DFT results

Crystal  System  Functional  Remark  Result
gas-phase reaction VO(OiPr)3 → VO(OH)(OiPr)2 + propene  -  CCSD(T)//PBE0-D3(BJ)  not checked against measurements  ΔH_298K for the reaction 77.4 kJ/mol
gas-phase ligand exchange Pt(MeCp)(CH3)3 + SiH2Cl2 → PtH(MeCp)(CH3)2 + SiHCl2CH3  -  r²SCAN-D4//ωB97X-D3(BJ)  not checked against measurements  298 K reaction enthalpy -73.4 kJ/mol
gas-phase reaction GaCl2(OMe) → GaHCl2 + HCHO  -  PBE0-D3(BJ)  not checked against measurements  ΔH_298K for the reaction 132.3 kJ/mol; ΔS_rxn at 298 K and 1 bar 146 J/(mol K)
gas-phase reaction CuCp2 + H2O → CuCp(OH) + CpH  -  PBE0-D3(BJ)  not checked against measurements  ΔH_298K for the reaction 64.1 kJ/mol; ΔS_rxn at 298 K and 1 bar 20 J/(mol K)
CrO2Cl2 + Si2H6 → CrH(O)2Cl + SiH3SiH2Cl (gas-phase ligand exchange)  -  CCSD(T)//ωB97X-D3(BJ)  not checked against measurements; a species has a lower, rearranged form  298 K reaction enthalpy -0.6 kJ/mol
gas-phase reaction CH3CH(OH)CH2NCH2 → CH3CH(CH2)OH + CH2N  -  CCSD(T)//PBE0-D3(BJ)  not checked against measurements  ΔH_298K of reaction 316.1 kJ/mol
reaction of Ga(CH3)3 with SiH4 to form Ga(SiH3)(CH3)2 and CH4 in the gas phase  -  CCSD(T)//ωB97X-D3(BJ)  not checked against measurements  298 K reaction enthalpy -21.6 kJ/mol
gas-phase silylation Ir(acac)(CO)2 + Si2H6 → Ir(SiH3)(CO)2 + SiH3OC(CH3)(CHC(CH3)(O))  acac: acetylacetonate  ωB97M-V//ωB97X-D3(BJ)  not checked against measurements  298 K reaction enthalpy 84.8 kJ/mol; Gibbs free energy change for the reaction at 100 °C and 1 bar 69.2 kJ/mol; Gibbs free energy change for the reaction at 200 °C and 1 bar 65.4 kJ/mol; Gibbs free energy change for the reaction at 300 °C and 1 bar 61.7 kJ/mol; Gibbs free energy change for the reaction at 400 °C and 1 bar 58.1 kJ/mol
gas-phase reaction HfI4 + Si(OCH3)(OSiH3)3 → Hf(OSi(OSiH3)3)I3 + CH3I  second reactant: a molecular model of a methoxy group; surface modeled: silica  PW6B95-D3(BJ)//ωB97X-D3(BJ)  not checked against measurements  298 K reaction enthalpy -79.0 kJ/mol
gas-phase reaction Al(C2H5)2Br → AlH(C2H5)Br + C2H4  -  ωB97M-V//PBE0-D3(BJ)  this method missed its lab check  ΔH_298K of reaction 125.8 kJ/mol
SnCl4 + Al(CH3)3 → Sn(CH3)Cl3 + Al(CH3)2Cl (gas-phase ligand exchange)  -  ωB97M-V//ωB97X-D3(BJ)  not checked against measurements  298 K reaction enthalpy -105.7 kJ/mol; Gibbs free energy change for the reaction at 100 °C and 1 bar -112.8 kJ/mol; Gibbs free energy change for the reaction at 200 °C and 1 bar -114.7 kJ/mol; Gibbs free energy change for the reaction at 300 °C and 1 bar -116.7 kJ/mol; Gibbs free energy change for the reaction at 400 °C and 1 bar -118.6 kJ/mol
reaction of Hf(CH3O)4 with SiH4 to form Hf(CH3O)3(SiH3) and CH3OH in the gas phase  -  CCSD(T)//ωB97X-D3(BJ)  not checked against measurements  298 K reaction enthalpy 159.4 kJ/mol
gas-phase reaction AsH2(NEtMe) → AsH2(NHMe) + C2H4  -  PBE0-D3(BJ)  not checked against measurements  ΔH_298K for the reaction 90.8 kJ/mol; ΔS_rxn at 298 K and 1 bar 162 J/(mol K)
the gas-phase reaction CH3CH2SH + Si(NH2)4 → NH3 + Si(NH2)3(SCH2CH3)  second reactant: a molecular model of an amino group; surface modeled: silicon nitride  ωB97M-V//ωB97X-D3(BJ)  not checked against measurements  298 K reaction enthalpy 9.4 kJ/mol; Gibbs free energy change for the reaction at 100 °C and 1 bar 13.7 kJ/mol; Gibbs free energy change for the reaction at 200 °C and 1 bar 15.6 kJ/mol; Gibbs free energy change for the reaction at 300 °C and 1 bar 17.7 kJ/mol; Gibbs free energy change for the reaction at 400 °C and 1 bar 19.9 kJ/mol
gas-phase reaction Hf(CH3O)(MeCp)2(CH3) → Hf(HCHO)(MeCp)2 + CH4  -  ωB97M-V//PBE0-D3(BJ)  not checked against measurements  ΔH_298K of reaction 105.4 kJ/mol
reaction of SiH2I2 with SiH4 to form SiH3SiHI2 and H2 in the gas phase  -  CCSD(T)//ωB97X-D3(BJ)  not checked against measurements  298 K reaction enthalpy 4.6 kJ/mol
gas-phase reaction WOCl4 + H2O → WOCl3(OH) + HCl  -  CCSD(T)//PBE0-D3(BJ)  not checked against measurements  ΔH_298K for the reaction 0.0 kJ/mol
bimolecular gas-phase insertion step SiCl2 + HfF4 → Hf(SiCl2F)F3  -  CCSD(T)//ωB97X-D3(BJ)  the same calculation in ωB97M-V missed its lab check on transition metals' reaction enthalpies  298 K reaction enthalpy -57.8 kJ/mol
the gas-phase reaction AsH3 → AsH + H2  -  ωB97M-V//PBE0-D3(BJ)  not checked against measurements  ΔH_298K for the reaction 164.4 kJ/mol; free energy change ΔG for the reaction at 298 K, 1 bar 130 kJ/mol; free energy change ΔG for the reaction at 500 K, 1 bar 106 kJ/mol; free energy change ΔG for the reaction at 700 K, 1 bar 81 kJ/mol
the gas-phase reaction Al(CH3CH(CH2)CH3)2F → AlF + CH3CH(CH3)CH2CH2CH(CH3)CH3  -  CCSD(T)//PBE0-D3(BJ)  not checked against measurements  ΔH_298K of reaction 75.3 kJ/mol
gas-phase reaction Al(NEt2)3 + H2O → Al(NEt2)2(OH) + HNEt2  -  r²SCAN-D4//PBE0-D3(BJ)  not checked against measurements  ΔH_298K for the reaction -54.4 kJ/mol
gas-phase reaction La(NEtMe)3 → La(NHMe)(NEtMe)2 + C2H4  -  PBE0-D3(BJ)  not checked against measurements  ΔH_298K for the reaction 96.6 kJ/mol; ΔS_rxn at 298 K and 1 bar 170 J/(mol K)
gas-phase reaction PtMe2(cod) + SiH4 → PtHMe(cod) + SiH3Me  cod: 1,5-cyclooctadiene  PBE0-D3(BJ)  not checked against measurements  ΔH_298K for the reaction -36.4 kJ/mol; ΔS_rxn at 298 K and 1 bar 24 J/(mol K)
gas-phase reaction AlH(N(CH3)2)2 → Al(N(CH3)2)2 + H  -  ωB97M(2)//PBE0-D3(BJ)  not checked against measurements  ΔH_298K of reaction 365.5 kJ/mol
the gas-phase reaction GeH3(hmds) → GeH2 + SiMe3(NHSiMe3)  hmds: bis(trimethylsilyl)amido  ωB97M(2)//PBE0-D3(BJ)  not checked against measurements  ΔH_298K for the reaction 160.6 kJ/mol
ZrCl4 + AlH(CH3)2 → ZrHCl3 + Al(CH3)2Cl (gas-phase ligand exchange)  -  ωB97M-V//ωB97X-D3(BJ)  not checked against measurements  298 K reaction enthalpy 22.3 kJ/mol; Gibbs free energy change for the reaction at 100 °C and 1 bar 16.9 kJ/mol; Gibbs free energy change for the reaction at 200 °C and 1 bar 15.2 kJ/mol; Gibbs free energy change for the reaction at 300 °C and 1 bar 13.5 kJ/mol; Gibbs free energy change for the reaction at 400 °C and 1 bar 11.8 kJ/mol
gas-phase reaction RuO4 + SiH(OSiH3)3 → RuH(O)3(OSi(OSiH3)3)  second reactant: a molecular model of a hydride; surface modeled: silica  PBE0-D3(BJ)//ωB97X-D3(BJ)  not checked against measurements; a species has a lower, rearranged form  298 K reaction enthalpy -48.5 kJ/mol
gas-phase reaction cyclo[CH2CH2CH2CH2CH2CH2CHCH] → cyclo[CH2CH2CH2CH2CH2CHCHCH] + H  -  CCSD(T)//PBE0-D3(BJ)  not checked against measurements; the program warned about an electronic state  ΔH_298K of reaction 351.7 kJ/mol
bimolecular gas-phase abstraction step SiH3 + WCl5 → SiH3Cl + WCl4  -  ωB97M-V//ωB97X-D3(BJ)  this method missed its lab check on transition metals' reaction enthalpies; strong spin-orbit coupling is left out  298 K reaction enthalpy -215.5 kJ/mol; Gibbs free energy change for the reaction at 100 °C and 1 bar -217.9 kJ/mol; Gibbs free energy change for the reaction at 200 °C and 1 bar -218.0 kJ/mol; Gibbs free energy change for the reaction at 300 °C and 1 bar -217.9 kJ/mol; Gibbs free energy change for the reaction at 400 °C and 1 bar -217.6 kJ/mol
the gas-phase silylation ScCl3 + Si2H6 → Sc(SiH3)Cl2 + SiH3Cl  -  PBE0-D3(BJ)//ωB97X-D3(BJ)  not checked against measurements  298 K reaction enthalpy 134.0 kJ/mol
gas-phase reaction CH3C(O)CHCO → OCCHCO + CH3  -  ωB97M-V//PBE0-D3(BJ)  not checked against measurements  ΔH_298K of reaction 355.9 kJ/mol
gas-phase reaction SnH3(vinyl) → SnH4 + C2H2  -  CCSD(T)//PBE0-D3(BJ)  not checked against measurements  ΔH_298K for the reaction 149.4 kJ/mol